Computed values

Zr2TiNbN4 in P-6m2, neutral Zr-on-Nb antisite, 72-atom cell, from the pure elements by r²SCAN -> defect formation energy -1.19 eV
monoclinic Ag-In compound Ag8In3(110) slab in C2/m, t_film = 11.2 Å by r²SCAN+D3(BJ)-ATM -> γ_surf 1.13 J/m2
tetragonal yttrium bismuth oxide Y2BiO2 in I4/mmm by MS-B86bl -> electronic DOS in a window of about ±0.4 eV centered on the Fermi energy 0.121 states/eV per atom
NaBC in P63/mmc, (11-20) surface, 5.6 Å film by GGA-PBEsol -> ionization potential 2.99 eV
cesium potassium gold arsenide Cs3K2AuAs2, thin (11-20)-oriented layer, ca. 9 Å thick, in the ordered crystal's own setting, outermost Au sites occupied by In by HISS+SOC (remark: doubtful: the gap is so narrow that the bands may be crossed or inverted) -> theoretical energy gap 0.11 eV
C2N2H5Cl in Cmc21, sheet, 2 layers by TASK (remark: doubtful) -> ionization potential 7.90 eV
cubic Pd-Au-Bi compound Pd2AuBi in Fm-3m, substitutional silicon impurity at the bismuth site, 1 of 8 replaced by r²SCAN+SOC (remark: doubtful) -> substitution energy E_sub -0.84 eV
monoclinic hafnium titanium aluminum carbide Hf4Ti2Al3C3 in C2/c, substitutional nitrogen impurity at the carbon site (site 2 of 2), 1 of 6 replaced by HSE (remark: doubtful) -> substitution energy E_sub -1.63 eV
tetragonal KNaEuNbO5 in P4/nmm by MACE-MPA-0+D3(BJ) (machine-learned potential) -> volume per atom 15.0 Å^3/atom
trigonal Y-Pt-Pd-In compound Y3PtPd2In3 in P31m, neutral interstitial hydrogen atom, 27 atoms/cell by GGA-PBEsol -> electronic DOS in a window of about ±0.4 eV centered on the Fermi energy 0.595 states/eV per atom
Hf4VN4 in I4/m by GGA-PBEsol -> lowest zone-centre optic mode frequency (negative when imaginary) 132.2 cm-1
monoclinic manganese iron boride MnFe3B4 in Pc by r²SCAN (remark: doubtful: it includes the strain energy of another functional's geometry) -> ΔE_f -0.31 eV/atom